Computed values

Crystal; Space group; Theory; Result
SrPd3Rh4O12; Im-3; r²SCAN; "interband ε_2 at 0.5 eV 25; interband ε_2 at 0.75 eV 9.8; interband ε_2 at 1 eV 4.6; interband ε_2 at 1.25 eV 2.7; interband ε_2 at 1.5 eV 4.8; interband ε_2 at 2 eV 7.0"
VPd9Ga2; P4/mmm; r²SCAN; "V 3d electron count per atom (filled states) 3.6; DOS-weighted average of E − E_F over occupied V 3d states -2.08 eV; Pd 4d electron count per atom (filled states) 9.3; DOS-weighted average of E − E_F over occupied Pd 4d states -2.88 eV; Ga 4s electron count per atom (filled states) 1.2; DOS-weighted average of E − E_F over occupied Ga 4s states -6.33 eV"
Ba8PdPt4; Cm; r²SCAN; g(E_F) 0.52 per eV per atom
NaCrGe2Cl8; P-1; r2SCAN+U+rVV10; average electron effective mass 5.40 m_0
LuAsSe; Pnma; r²SCAN; "solar absorptance of an opaque sample 53 %; T_vis of a 10 nm film 39 %; width of the energy range where the principal components of Re ε differ in sign 0.00 eV; avg. Im ε_inter for λ from 800 to 2500 nm 25"
VRhH; P4/mmm; r²SCAN; ρλ product along the least favorable axis 9.61 ×10⁻¹⁶ Ω m²
HgAuI3; P-1; r2SCAN+rVV10; "mean Bader basin volume V_Bader of Hg 26.4 Å³; mean Bader basin volume V_Bader of Au 29.7 Å³; mean Bader basin volume V_Bader of I 42.6 Å³"
CuAlCl5; C2/c; HSE06; largest absolute integrated magnetization in any Cu atomic sphere 0.65 Bohr magnetons